According to rev-vdW-DF2, the reaction Ru(acac)2(CO)2* → Ru(acac)(CO)2* + acac* on Ru(0001) precovered with 5.7 NH per nm² (1.59 nm² cell, acac: acetylacetonate) (remark: DFT didn't follow the whole path) has a d(Ru–O) at the transition state for the bond being cleaved of 2.46 Å, a modulus of the imaginary harmonic frequency of the transition structure on a rigid slab of 32 1/cm, a Bader charge on the adsorbate in the transition state (net) of -1.37 e and an E_ZPE(TS) − E_ZPE(IS) of -0.04 eV.